We ran r2SCAN+rVV10 on BiNbO3(O2) [P21/m, monoclinic] and found that its computed minimum direct band gap is 2.72 eV.
We ran PBEsol on HfCuIn [F-43m, cubic] and found that its V/N is 19.1 Å^3/atom.
We ran r²SCAN on La2BN3 [P21, monoclinic] and found that its total magnetic moment per atom is 0.00 μ_B/atom.
When Ac4Mn3PdO12 [R-3] is calculated with r2SCAN+U, the crystallographic density Dx is 8.87 g cm⁻³ and the formation energy with respect to competing phases is 27 meV atom⁻¹.
When cubic Ti2C is calculated with r²SCAN, the crystallographic density Dx is 4.47 g cm⁻³, the formation energy with respect to competing phases is 5 meV atom⁻¹, the cohesive energy Ec is 6.41 eV/atom and the density of states at the Fermi energy is 0.38 per eV per atom.
We ran r2SCAN+rVV10 on CuMgCrTe3 [P63mc, hexagonal] and found that its crystallographic density Dx is 5.44 g cm⁻³, its formation energy with respect to competing phases is 149 meV atom⁻¹, its cohesive energy Ec is 3.29 eV/atom and its density of states at the Fermi energy is 0.22 per eV per atom.
We ran r²SCAN on Fe3InO6 [Pc, monoclinic] and found that its bulk modulus B is 194 GPa.
When Sr2ThS4 [I-42d, tetragonal] is calculated with r2SCAN+rVV10, the bulk modulus B is 69 GPa.
When V3Mn2Fe [Pm, monoclinic] is calculated with r²SCAN (remark: the magnetic order is undecided), the site magnetic moment (max.) is 3.03 μ_B, the spontaneous magnetization is 0.35 T and the magnitude of the spin polarization at the Fermi level is 2 %.
When beta-B2O3 [Cmc21, orthorhombic] (compare: structure) is calculated with RPBE against the same structure relaxed again, the RPBE energy above the lower-energy polymorph in the attempt's report is 85 meV atom⁻¹.
We ran r²SCAN on Ba3WInP4 [C2/c, monoclinic] and found that its formation energy from the elements is -0.92 eV/atom.
When Mg2MnSnO6 [C2/m, monoclinic] is calculated with r2SCAN+U+rVV10, the crystallographic density Dx is 4.84 g cm⁻³ and the formation energy with respect to competing phases is 80 meV atom⁻¹.